First-principles data

a Si dangling bond (backed by two Si and one O) with added F near the interface of HfO2/SiO2 on Si(001) (model 2), 0.6 Å into the Si from interface 1, the upper (001) face of Si against SiO2
functional: hybrid DFT (HSE06)
remark: one site in one model; shallow levels aren't counted; a lower structure may be missing
defect charge stable across the Si bandgap: 0.00 e

an O vacancy with added OH near the interface of SiO2 on Si(001) (model 2), 0.8 Å into the Si from interface 1
functional: HISS
remark: one site in one model; shallow levels aren't counted; a lower structure may be missing
defect charge stable across the Si bandgap: 1 e

Si4O5N2 on a Si(001) substrate, Si dangling bond (backed by three Si, a centre of the Pb family) with added NH2 near the interface, Si side of interface 1, d = 0.9 Å
functional: hybrid DFT (HSE06)
remark: one site in one model; shallow levels aren't counted; a lower structure may be missing
defect charge stable across the Si bandgap: 0.00 e

oxygen vacancy near the Al2O3/Si(001) interface, 1.0 Angstrom into the amorphous Al2O3 layer from interface 2, the lower Si(001) surface facing Al2O3, site bonded to 2 Al + 1 Si
functional: DFT (r2SCAN)
remark: one site in one model; shallow levels aren't counted; a nearby site is lower; a lower state of another sort isn't counted
defect charge stable across the Si bandgap: 0.00 e

interstitial O near the interface of Hf0.5Zr0.5O2/SiO2 on Si(001), 0.9 Å into the amorphous SiO2 from interface 1, the upper (001) face of Si against SiO2, bonded to 2 Si at charge +1, bonded to 2 Si at charge -2
functional: TASK
remark: one site in one model; shallow levels aren't counted; the defect moves or rebonds away from this site; its depth differs with its charge
defect charge stable across the Si bandgap: -2 e